Calculated properties

hydrogenated amorphous silicon, with 10% H (modelled as H12Si108), reaction Si-H + NH3 → Si-NH2 + H2 of one molecule with one Si-H bond, at one 1.5 Å bond picked as typical, with the attacked Si bonded to H at 1.50, Si at 2.30, Si at 2.32 and Si at 2.32 Å, and the leaving H to 1 Si by transition-state theory on r2SCAN+rVV10 (remark: not checked against measurements; a learned potential made the glass; other bonds change too; the highest of 2 saddles; includes the molecule's move from another atom, where it may react more easily; no tunnelling or back reaction) → log10 of the prefactor in s⁻¹ (including the zero-point term, 25 °C) 14.4, log10 of the rate constant in s⁻¹ (once the molecule is beside the bond, 400 °C) 2.1, log10 of the prefactor in s⁻¹ (including the zero-point term, 400 °C) 13.7, log10 of the rate constant in s⁻¹ (once the molecule is beside the bond, 900 °C) 6.9, log10 of the prefactor in s⁻¹ (including the zero-point term, 900 °C) 13.5
α-cristobalite SiO₂(101) with a single-silanol density of 4.9 nm⁻², band of the bend of OH bonded to Si (the higher in wavenumber of 2 such; one mode per cell) at the reacting site before the step Zn-O-H* + Hf(NMe2)4 → Zn-O-Hf(NMe2)3* + HNMe2 (earlier: ZnMe2 binds at O-H and loses Me as CH4, then H2O replaces the grafted group's Me with OH, releasing CH4), 1.6 nm² surface cell by r2SCAN+rVV10 (remark: not checked against measurements) → infrared intensity (per cell, field normal to the surface) 16 km/mol
NH₂/NH-terminated β-Si₃N₄(101̄0) (4.5 NH₂/nm², 4.5 NH/nm²), etch step (*N)3SiF + HF(g) → (*N)2SiF2 + *NH (HF breaking the Si-N back bond, with a neighbouring group of the surface as the proton's relay), cell area 1.32 nm² by RPBE//r2SCAN+rVV10 (remark: not checked against measurements) → adsorption energy before reaction (negative if bound) -0.60 eV, reaction energy (from the separated reactants to the product) -0.02 eV, reaction energy (from the separated reactants to the product, at the best site found) -0.30 eV
interstitial O near the interface of amorphous Al2O3 on amorphous InGaZnO4, 6.0 Å into the amorphous InGaZnO4 from interface 2, bonded to 2 O at charge +2, bonded to 1 Ga + 3 In + 1 Zn at charge -2 by DFT-HSE06 (remark: one site in one model; the glass itself may hold the carrier; includes a wider rearrangement of the stack; the defect moves or rebonds away from this site; not converged with the cell's size; this method missed its lab check) → transition level above valence band of amorphous InGaZnO4 (0/-2) 1.77 eV, transition level below conduction band of amorphous InGaZnO4 (0/-2) 0.85 eV, transition level above valence band of amorphous Al2O3 (0/-2) 1.70 eV, transition level below conduction band of amorphous Al2O3 (0/-2) 3.73 eV